Calculated properties

formula  symmetry  theory  r2SCAN phonon thermal conductivity in the a direction at room temperature from Boltzmann transport theory [W/m-K]  b-axis lattice thermal conductivity at room temperature from the Boltzmann transport equation with r2SCAN [W/m-K]  lattice thermal conductivity along [001] at room temperature obtained by solving the BTE with r2SCAN force constants [W/m-K]  Λ_50 at room temperature (phonon BTE, r2SCAN) [nm]  average LTC at room temperature excluding isotope scattering, from r2SCAN Boltzmann transport calculations [W/m-K]  fractional four-phonon contribution to the inverse lifetime of heat-carrying phonons at room temperature from Boltzmann transport theory at the r2SCAN level [%]
triclinic Cu2GaInS3Te  No. 1  r2SCAN  5.80  5.76  5.81  137.4  5.89  13.6